Simulation summary

When CoIr2 intermetallic (#164) is calculated with RPBE (remark: doubtful), the total magnetic moment per atom is 0.5 Bohr magnetons per atom.

When the cerium ruthenium iron silicide Ce2RuFeSi2 (#115) is calculated with r2SCAN (remark: doubtful), the total magnetic moment per atom is 0.2 Bohr magnetons per atom.

When the (010) facet of zirconium vanadium selenide ZrVSe4 (#7) (film 19.0 angstroms in thickness) is calculated with PBEsol, the total magnetic moment per atom is 0.2 Bohr magnetons per atom.

We ran LDA on CoAg intermetallic (#166) and found that its total magnetic moment per atom is 0.8 Bohr magnetons per atom.

When Ni3Fe (I4/mmm) is calculated with PBEsol, the total magnetic moment per atom is 1.1 Bohr magnetons per atom. Experiment gives Ni3Fe (Cu3Au type, Pm-3m) a saturation moment per atom of 1.2 μB (ordered, approximate).

When the (100) facet of Co4Pt2Ni intermetallic (#12) (film 8.5 angstroms in thickness) is calculated with PBEsol, the total magnetic moment per atom is 1.2 Bohr magnetons per atom.

When a nanosheet of CdCl2-type CoCl2 (2-layer) is calculated with rVV10, the total magnetic moment per atom is 1.0 Bohr magnetons per atom.

When RuCoGeSi (#4) is calculated with LDA, the total magnetic moment per atom is 0.2 Bohr magnetons per atom.

When the (110) facet of NiCu intermetallic (#221) (film 8.0 angstroms in thickness) is calculated with PBE, the total magnetic moment per atom is 0.2 Bohr magnetons per atom.

When ZrVH4 (R-3m) is calculated with PBE (remark: doubtful), the total magnetic moment per atom is 0.2 Bohr magnetons per atom.

When a sheet of MnOF (Pnma) (2 layers) is calculated with r2SCAN+rVV10, the total magnetic moment per atom is 1.3 Bohr magnetons per atom.

We ran LDA on Ba2Fe4P3Br3 (Amm2) and found that its total magnetic moment per atom is 0.8 Bohr magnetons per atom.